IrTe2 [C2/m], +2% biaxial strain in the (001) plane by DFT-PBE -> density of states within about 0.2 eV of the Fermi level 0.214 states/eV per atom
Cs2HgGeCl6 [Amm2], +0.75% [001] uniaxial strain by DFT-PBEsol -> density of states within about 0.2 eV of the Fermi level 0.048 states/eV per atom, energy relative to the unstrained cell 0.113 meV/atom, uniaxial stress, positive in tension 0.159 GPa